First-principles data

Formula; Space group; Case; Theory; Remark; Result
strontium palladium oxide Sr2PdO4; Pbam, no. 55; (010) surface, 4.9 Å thick layer; HSE06 hybrid DFT; -; electron affinity 2.35 eV
strontium yttrium chromium oxide SrYCr2O8; I-4m2, no. 119; Mn at the Cr position (site 2 of 2), 1-in-6 replacement; HSE06 hybrid DFT; -; "net spin moment of the cell 4 μB; largest spin moment on one atom 1.660 μB"
YbVO3; Pnma; (001) surface, 7.8 Å film; r2SCAN meta-GGA; doubtful: it includes the strain energy of another functional's geometry; surface energy 1.42 J/m2
zirconium nickel germanide Zr4NiGe; I422, no. 97; (100) surface, 6.5 Å thick layer; HSEsol; -; density of states within about 0.2 eV of the Fermi level 0.643 states/eV per atom
Ag2HgSiS4; Pmn21; -; r2SCAN meta-GGA; -; volume 22.4 Å³/atom
Bi4Sb2SeTe8; -; Cd at the Sb position in a sheet, 1-in-4 replacement; HSE06 hybrid DFT; -; work function 5.48 eV
intermetallic HfTiMnRh; -; slab cut parallel to the (110) plane, thickness ≈ 9 Å; DFT (PBEsol); -; work function 4.34 eV
intermetallic HfMoGa6; P4/mmm, no. 123; neutral Ga-on-Mo antisite, 32-atom cell, μi = μi(pure element); HSE06 hybrid DFT; doubtful: it includes the strain energy of another functional's geometry; formation energy 1.49 eV
Ir2CaSiGe; P4/nmm, no. 129; neutral missing Ca atom, 30-atom cell, μi = μi(pure element); PET-OMAD-S (machine-learned potential); -; formation energy 3.50 eV
intermetallic PtPd5; P-6m2, no. 187; (11-20) surface, 8.2 Å thick layer; r²SCAN+SOC; -; work function 4.84 eV
macedonite (TiPbO3); -; -; r2SCAN meta-GGA; -; "computed widest gap near the Fermi level 2.120 eV; computed gap between filled and empty levels 2.120 eV"
inverse Heusler AlFeMn2; -; (110) surface, 4.0 Å thick layer; DFT (PBEsol); doubtful; "density of states within about 0.2 eV of the Fermi level 1.109 states/eV per atom; spin polarisation near the Fermi level -22.27 %; largest spin moment on one atom 2.503 μB"
La2InGa; P4/mmm; -; r²SCAN+rVV10+SOC; -; volume 28.4 Å³/atom
zirconium palladium silicide ZrPdSi; Pnma, no. 62; Hf at the Zr position, 1-in-8 replacement; DFT (PBEsol); -; substitution energy 0.19 eV
intermetallic V2NiAu; P4/mmm, no. 123; neutral missing Ni atom, 32-atom cell, μi = μi(pure element); DFT-LDA; doubtful: it includes the strain energy of another functional's geometry; formation energy 2.25 eV
strontium ruthenium rhodium phosphide SrRuRhP2; I-4m2, no. 119; (100) surface, 5.9 Å thick layer; r²SCAN+SOC; -; density of states within about 0.2 eV of the Fermi level 0.668 states/eV per atom
Zn2Cd4Mg2PTe7; Cm, no. 8; widely separated impurity pair; r2SCAN meta-GGA; doubtful: the reference from which the result counts may be unsound; interaction energy of the pair (negative for attraction) 0.020 eV
Cd3Zn5Se8; Pmm2; neutral Cd-on-Zn antisite (site 1 of 5), 32-atom cell; DFT (PBEsol); -; "computed widest gap near the Fermi level 0.819 eV; computed gap between filled and empty levels 0.819 eV"
erbium manganese silicide ErMn2Si2; I4/mmm, no. 139; -; PET-OMat-S (machine-learned potential); -; formation energy -0.65 eV/atom
Cd2Mg2AsSe2I; P1, no. 1; -; DFT (PBEsol); -; "energy of mixing from Cd4AsSe2I and Mg4AsSe2I in the I-4 structure -4.665 meV/atom; hole mass (harmonic mean over directions) 0.389 m_e"
titanium tungsten aluminum carbide Ti3WAl2C2; P3m1, no. 156; -; HSE06 hybrid DFT; doubtful: it includes the strain energy of another functional's geometry; formation energy -0.70 eV/atom
intermetallic BaIr2Sn2; Fddd, no. 70; (010) surface, 11.5 Å thick layer; r²SCAN+D3(BJ); -; work function 3.72 eV
AgCu8; R-3; (10-11) surface, 15.1 Å film; DFT (PBEsol); -; work function 4.47 eV
intermetallic Sr6InAl; I4/mmm, no. 139; -; PET-OMat-S (machine-learned potential); -; formation energy -0.13 eV/atom
barium germanide Ba3Ge4; Immm, no. 71; (010) surface, 10.0 Å thick layer; optB88-vdW; -; density of states within about 0.2 eV of the Fermi level 0.508 states/eV per atom
intermetallic BaZn2Bi2; P-3m1, no. 164; In at the Zn position, 1-in-12 replacement; DFT (PBEsol); -; density of states within about 0.4 eV of the Fermi level 0.179 states/eV per atom
titanium tantalum niobium carbide TiTa2NbC4; I-4m2, no. 119; -; r²SCAN+SOC; -; density of states within about 0.2 eV of the Fermi level 0.311 states/eV per atom
niobium tin platinum sulfide NbSnPtS6; P3m1, no. 156; neutral Sn self-interstitial, supercell size: 36 atoms; r2SCAN meta-GGA; -; density of states within about 0.4 eV of the Fermi level 0.225 states/eV per atom
intermetallic Au2Cu3; R-3m, no. 166; (0001) surface, 14.3 Å thick layer; PBEsol+SOC; -; work function 4.66 eV
magnesium phosphide Mg5P8; C2/m, no. 12; Ca at the Mg position (site 3 of 3), 1-in-10 replacement; LAK; doubtful: it includes the strain energy of another functional's geometry; substitution energy -1.31 eV
Pt2AuZn7; P3m1; -; DFT (PBEsol); -; formation energy -0.24 eV/atom
sodium silver indium telluride NaAgIn2Te4; I-42m, no. 121; (100) surface, 16.0 Å thick layer; r²SCAN+rVV10; -; surface energy 0.63 J/m2